Simulation summary

compound & system & theory & remark & segregation energy from a substitutional site in bulk Ru (negative if bound) [eV] \\
\hline
P at the (21$\bar{3}$1) twin interface of hcp Ru & on a Ru site at a distance of 1.3 Å from the grain boundary plane, 1 solute atom per 0.93 nm² of boundary & r²SCAN & this method missed its lab check & -1.84 \\